{"compound": "Cl⁺ fragment ion production via e⁻ + MnOCl → MnO + Cl⁺ + 2e⁻ in the gas phase", "method": "B2GP-PLYP-D3(BJ)//ωB97X-D3(BJ)", "remark": "not checked against measurements", "0 K thermochemical limit for the reaction [eV]": 16.85}
{"compound": "the gas-phase dissociative electron attachment e⁻ + MoOCl(OMe) → MoCl(OMe)⁻ + O", "method": "ωB97M-V//ωB97X-D3(BJ)", "remark": "not checked against measurements", "0 K thermochemical limit for the reaction [eV]": 5.20}
{"compound": "dissociative ionization of gaseous SnCl(OH)3 by electron impact to give SnCl(OH)2 + OH⁺ + 2 e⁻", "method": "PBE0-D3(BJ)//ωB97X-D3(BJ)", "remark": "not checked against measurements", "0 K thermochemical limit for the reaction [eV]": 16.48}
{"compound": "gas-phase ion-pair formation e⁻ + Cr(acac)3 → Cr(acac)2⁺ + acac⁻ + e⁻", "system": "acac: acetylacetonato", "method": "B2GP-PLYP-D3(BJ)//ωB97X-D3(BJ)", "remark": "not checked against measurements", "0 K thermochemical limit for the reaction [eV]": 7.15}